DFT results

| formula | space group | case | theory | remark | result |
|---|---|---|---|---|---|
| amorphous Ti42Si8N50 with one added Si atom | - | relaxed from the largest voids, mean over sites | r²SCAN | a learned potential made the glass | q_Bader(Si) at the lowest-barrier saddle point 0.55 e; Bader volume of Si at the saddle point of the lowest-barrier hop 16.7 Å^3; Si magmom at the transition state of the easiest hop 0.0 μ_B; nearest-neighbor distance of Si at the saddle point of the lowest-barrier hop 1.90 angstrom |
| α-GeTe | R3m | Be on Ge's site | DD-RSH-CAM | - | Be–Te nearest-neighbour bond length for charge 0 2.40 angstrom; off-center displacement of Be (charge state 0) 0.98 angstrom |
| β-Si3N4(0001) with surface densities of 6.0 nm⁻² for NH2 and 6.0 nm⁻² for NH | - | band of the rock of NH2 bonded to Si (2 modes per cell) at the reacting site before the step N-H* + SiMe3Cl → N-SiMe3* + HCl, 1.5 nm² cell | rev-vdW-DF2 | such values missed their lab check in r2SCAN+rVV10 | mean harmonic wavenumber weighted by IR intensity 863 cm-1 |
| HfIr3B4 | P6_3/m | r2SCAN structure | HSE06 | - | ρ₀λ product along a (constant mean free path approximation) 30.4 ×10⁻¹⁶ Ω m²; ρ₀λ product along c (constant mean free path approximation) 12.6 ×10⁻¹⁶ Ω m²; resistivity scaling figure of merit ρλ (constant-λ approximation, from orientation-averaged σ) 20.7 ×10⁻¹⁶ Ω m² |
| aqueous oxidation of the Si-Si bond of SiH-Si under the dimer of a nine-atom cage cut from Si(100) and capped with H (a cluster model of silicon) by HO2⁻ | - | 3 further explicit waters, etchant at 1 mol/L, multistep oxidation | PBE0-D3(BJ)/SMD//B3LYP-D4 | this method missed its lab check; the change with temperature is unreliable | lg(k/s⁻¹) per bond from Eyring theory at 80 °C and c(etchant) = 1 mol/L 5.9 |
| cleavage of the Ge–H bond in the GeH(SiH3)(OH)–H cluster model of SiGe by HF2⁻ in aqueous solution | - | 3 further explicit waters, etchant at 1 mol/L, associative path | DLPNO-CCSD(T)/CBS//B3LYP-D4 plus ωB97M-V/SMD solvation | this method missed its lab check; the change with temperature is unreliable; ωB97M-V's barriers for Ge and SiGe are far above those from measured etch rates | lg(k/s⁻¹) per bond from Eyring theory at 80 °C and c(etchant) = 1 mol/L -8.3 |
| KRh2As2 | I4/mmm | r2SCAN structure | PBEsol + Boltzmann transport with a constant mean free path | the same calculation in r2SCAN missed its lab check; so anisotropic that a polycrystal's value can lie far from the mean | normal Hall coefficient at 295 K (low field along a, negative for n-type conduction) -6.79 ×10⁻¹⁰ m³/C; low-field ordinary Hall coefficient RH at 295 K for B ∥ c -8.14 ×10⁻¹⁰ m³/C; direction-averaged ordinary low-field Hall coefficient RH at 295 K (negative for electrons) -7.24 ×10⁻¹⁰ m³/C |
| hydroxylated monoclinic HfO2(-111) with 2.3 terminal and 2.3 bridging OH/nm² | - | reaction O-Hf(C5H5)(NMe2)2* + O3 → O-Hf(NMe2)2(C5H5O3)* (oxidant's insertion; following O-H* + HfCp(NMe2)3 → O-Hf(C5H5)(NMe2)2* + HNMe2; the grafted Hf is bonded to two O of the surface), 1.31 nm² cell | rev-vdW-DF2//r2SCAN+rVV10 | not checked against measurements; a barrierless path may exist; one determinant describes ozone poorly | Ea from the adsorbed state 0.25 eV; ETS − E(separated reactants) -0.02 eV; reverse reaction barrier 0.95 eV |
| alpha-quartz silica | P3_221 | P_Si defect, charge +1, C2 symmetry | PBEsol at r2SCAN's lattice | - | mean P–O distance (defect P to 4 O neighbours) 1.541 angstrom |
| SF6 adsorbate on hexagonal La2O3(0001) bearing 10.0 OH per nm² from hydroxylation | - | coverage 0.83 per nm², intact | ωB97M-V//r2SCAN+rVV10 | not checked against measurements; one of several forms of this termination; the surface is metastable, as it has a lower form; at best metastable, as a reacted form is lower in r2SCAN+rVV10 | binding energy to the surface (negative if bound) -0.35 eV |
| nitrided SiO2 film on a 4H-SiC(11-20) substrate | - | Si dangling bond (backed by two C and one N) (charge 0; spin moment 1 μB; 0.7 Å into the 4H-SiC from the interface; nearest its centre are Si at 0.0 Å, N at 1.8 Å and C at 1.9 Å) in a stack | PBEsol on HSE06 geometries | atoms' shifts narrowly missed their lab check; one small model of the interface | initial-state N 1s binding energy shift due to the defect, for a single atom 3.3 Å from the defect centre 0.01 eV; defect-induced ΔEB(C 1s) (initial state, averaged over 3 atoms 3.6 Å from the defect center) 0.01 eV; initial-state O 1s binding energy shift due to the defect, for a single atom 3.6 Å from the defect centre -0.02 eV |
| gaseous c-C4F6 | - | name: hexafluorocyclobutene | PBE0-D3(BJ)//ωB97X-D3(BJ) | not checked against measurements | vertical detachment energy of the anion 2.27 eV |